First-principles data

formula  symmetry  case  experiment  functional  calculated E<sub>g</sub> [eV]
Ti<sub>4</sub>MoPd<sub>3</sub>  No. 123  -  -  HSE06 hybrid DFT  0.00
RbIrS<sub>2</sub>  No. 166  -  -  HSE06 hybrid DFT  2.30
AuNi7  Fm-3m  -  -  HSE06 hybrid DFT  0.00
Mg3Zr  P-6m2  -  -  DFT-LDA  0.00
ScInZn<sub>2</sub>Rh<sub>2</sub>O<sub>8</sub>  No. 12  -  -  r2SCAN meta-GGA  1.13
Sn<sub>3</sub>Se<sub>4</sub>TeS  No. 8  in the Pt<sub>3</sub>Se<sub>4</sub>TeS lattice  -  HSE06 hybrid DFT  0.00
wurtzite GaN  P63mc  +2% biaxial strain in the (10-10) plane, other dimensions held  unstrained GaN (P63mc): band gap = 3.39 eV (300 K)  DD-r²SCANH  3.09
ScNbMoGa  No. 99  ε<sub>biax</sub> = +1% in the (110) plane  -  HISS  0.00
RbAs  Cmcm  -  -  TASK  0.00
AlS$_6$ScZn$_3$  R3m  -  -  HISS  1.06
TaNiSi  No. 216  ε<sub>biax</sub> = -1% in the (001) plane  -  r²SCAN+rVV10  0.00
BaPd<sub>2</sub>Al  No. 59  -  -  HSE06 hybrid DFT  0.00